| compound | space group | system | method | result |
|---|---|---|---|---|
| monoclinic Ta5V3N6 | C2/m, no. 12 | - | HSE12+SOC | density of states N(E) averaged over approximately E_F ± 0.4 eV 0.182 states/eV per atom |
| tetragonal CaAgO2 | P4/mmm, no. 123 | - | SevenNet-l3i5 (machine-learned potential) | cell volume per atom 13.5 Å^3/atom |
| triclinic C4H12As10S8 | P-1, no. 2 | P = 2 GPa | vdW-DF | computed electronic band gap 1.11 eV |
| cubic Hf4BO3 | Pm-3m, no. 221 | in the unit cell of Hf4BN3 | DFT-HSE06 | computed electronic band gap 0.00 eV |
| SeOCl2 | P21/m | at 2 GPa | PBEsol+D3(BJ) | computed electronic band gap 2.48 eV |
| orthorhombic HfScRu | Pmmm, no. 47 | [010] axis strained uniaxially by +1.5% | DFT-PBEsol | density of states N(E) averaged over approximately E_F ± 0.4 eV 0.803 states/eV per atom; strain energy E_s 1.844 meV/atom; σ (uniaxial, tension positive) 2.212 GPa |
| rhombohedral MgTiN2 | R-3m, no. 166 | - | LDA (VWN) | computed lowest direct bandgap 1.370 eV |
| tetragonal Mg5CuIn | P4/mmm, no. 123 | - | DFT-HSE06 | density of states N(E) averaged over approximately E_F ± 0.2 eV 0.270 states/eV per atom |
| tetragonal NiIrCu6 | P4/mmm, no. 123 | - | DFT-r2SCAN | density of states N(E) averaged over approximately E_F ± 0.2 eV 0.700 states/eV per atom |
| cubic Gd3SnS | Pm-3m, no. 221 | - | DFT-PBEsol | density of states N(E) averaged over approximately E_F ± 0.2 eV 1.354 states/eV per atom; spin polarisation near the Fermi level -39.10 %; highest spin moment of any atom 6.745 μ_B |
| Ba2AgIn4Al3 | P-4m2 | - | PET-OMat-S (machine-learned potential) | lowest optical phonon frequency at Γ (imaginary shown as negative) 18.78 1/cm |
| Cu4Zr2Te5S | Cm | +1.5% biaxial strain in the (001) plane | evGW@r²SCAN | computed lowest direct bandgap 0.912 eV |